Computed values

## amorphous SiO2 with 4.1 F per nm², etch step (*O)2SiF2 + CF3(g) → (*O)SiF2• + *OCF3 (CF3• breaking the Si-O back bond, from the O side; once the site has reacted with 1 HF), at a site where one Si atom starts bonded to F at 1.56, F at 1.57, O at 1.60, O at 1.60 Å, 1.45 nm² cell
rev-vdW-DF2//r2SCAN+rVV10 results
remark: r2SCAN+rVV10 missed its lab check on barriers; one patch of a glass that a learned potential made; one site of one small amorphous model; semilocal DFT tends to lower or remove radicals' barriers; the surface is metastable, as it has a lower form
activation barrier relative to the adsorbed state: 3.26 eV
activation energy of the reverse reaction: 2.08 eV
overall activation energy, taken as the largest climb from any state to a later one: 3.26 eV

## Ge(100)-(2×1), with one Cl on each dimer atom, etch step (*Ge)2(*GeCl)GeCl + Cl2(g) → (*Ge)(*GeCl)GeCl2 + *GeCl (Cl2 breaking the Ge-Ge back bond), 1.28 nm² cell
RPBE//r2SCAN+rVV10 results
remark: r2SCAN+rVV10 missed its lab check on barriers; a lower path may exist; its electronic state is in doubt
activation barrier relative to the adsorbed state: 1.79 eV
transition state energy with respect to the separated reactants: 1.91 eV
activation energy of the reverse reaction: 2.14 eV
overall activation energy, taken as the largest climb from any state to a later one: 1.91 eV